DFT results

Sr2Ir2Sn (Immm) by r2SCAN+rVV10 → formation energy per atom -0.47 eV per atom
Mg₃ZnSe₄ (P-43m, #215) by DFT (r2SCAN) → lattice thermal conductivity κ_a at 300 K from r2SCAN BTE calculations 16.15 W/m-K, lattice thermal conductivity along the b axis at 300 K (BTE, r2SCAN) 16.15 W/m-K, r2SCAN BTE lattice thermal conductivity along c at 300 K 16.15 W/m-K, phonon mean free path at 50% cumulative lattice thermal conductivity at 300 K (BTE, r2SCAN) 130.3 nm, average LTC at 300 K excluding isotope scattering, from r2SCAN Boltzmann transport calculations 17.30 W/m-K, Γ_4ph/Γ_total of heat-carrying phonons at 300 K (r2SCAN, BTE) 15.2 %
zincblende magnesium selenide (F-43m, #216), (1 1 0)-oriented surface by r2SCAN+rVV10 → surface energy per unit area 0.64 J m⁻²
Sc₃Ni₂Zn₉ (Immm, #71) by DFT (r2SCAN) → mean atomic volume 15.3 Å^3/atom
SmAl₃Br₁₂ (P3₁21, #152), (0001)-oriented surface by r2SCAN+rVV10 (remark: may be polar) → surface energy per unit area 0.23 J m⁻²
CaBe₂As₂ (P-3m1, #164) by DFT (r2SCAN) → calculated direct band gap 1.74 eV
Ca₂BiMnO₆ (Cmc2₁, #36) by hybrid DFT (HSE06) → calculated direct band gap 3.12 eV, calculated band-gap energy (incl. SOC) 3.03 eV
La6BO6N3 (Cmc21) by hybrid DFT (HSE06) → calculated direct band gap 2.02 eV, calculated band-gap energy (incl. SOC) 2.02 eV
Cs₂Cu₂TiSe₄ (P4₂/mcm, #132) by Boltzmann transport at a constant relaxation time (r2SCAN's bands fitted to HSE06's, with spin-orbit coupling) → (S²σ)_max for electron doping (CRTA, τ = 10 fs, T = 600 K) 8.5 μW/(cm K²), maximum n-type power factor along the best axis at 600 K (τ = 10 fs) 11.7 μW/(cm K²), (S²σ)_max for hole doping (CRTA, τ = 10 fs, T = 600 K) 23.8 μW/(cm K²), (S²σ)_max for hole doping along the highest-PF axis (CRTA, τ = 10 fs, T = 600 K) 27.0 μW/(cm K²), conductivity effective mass m*_c at 600 K for an electron concentration of 10²¹ cm⁻³ 1.98 m0, thermoelectric power for 10²¹ electrons/cm³ at 600 K assuming a constant relaxation time -52.7 uV/K
TlPt₂Se₃ (P-3m1, #164) by DFT (r2SCAN) → crystallographic density D_x 9.51 g cm⁻³, energy relative to competing phases -61 meV atom⁻¹, atomisation energy per atom 4.03 eV per atom
TbCoC (P4₂/mmc, #131) by DFT (r2SCAN) → shear modulus 66 GPa, elastic modulus 171 GPa
Hf₅Sn₃ (P6₃/mcm, #193), (11-22)-oriented surface by r2SCAN+rVV10 → surface energy per unit area 1.82 J m⁻²